Formula  Case  Theory  Remark  Adsorption energy of the reactant in the initial state, negative when bound [eV]  Energy of the product relative to the separated reactants [eV]
a-SiO2 surface, F surface density 4.1 nm⁻²  etch step (*O)2SiF2 + Cl2(g) → (*O)SiClF2 + *OCl (Cl2 breaking the Si-O back bond; once the site has reacted with 1 HF), four-coordinate silicon site, initial bond distances 1.56 and 1.57 Å to fluorine, 1.60 and 1.60 Å to oxygen, 1.45 nm² cell  ωB97M-V//r²SCAN+rVV10 with a CCSD(T) cluster correction  not checked against measurements; one patch of a glass that a learned potential made; one site of one small amorphous model; the surface is metastable, as it has a lower form  -0.29  1.37